p(2×1)-O/Mo(110) (0.5 ML, threefold hollow), surface Mo atom (bonded to O and 10 Mo, and to Cl of the adsorbate; 1.1 Å below the adsorbate-free surface's top heavy atom; one of 4 alike) beside reacted TiCl4 (split into Cl2Ti (on Mo and O) and 2 × Cl (on Mo)), coverage 0.89 per nm²
functional: r²SCAN ΔSCF on r²SCAN+rVV10 geometries
remark: its lab check passed, but had no case like this; other products may be lower
Mo 3d5/2 core-electron binding energy (CEBE) from E_F on a scale anchored to one measured line: 228.15 eV
molybdenum 3d5/2 core-electron binding energy shift (ΔCEBE) from the same level in the substrate: 0.25 eV
Mo 3d5/2 BE shift from the substrate line (initial-state part only): 0.32 eV
final-state (screening) contribution to the Mo 3d5/2 binding energy shift from the substrate line: -0.07 eV

β-AlNi, Mg substituting for Al
functional: RPBE
remark: not checked against measurements
principal value of the isotropic elastic dipole tensor, P (positive = expansive): 3.5 eV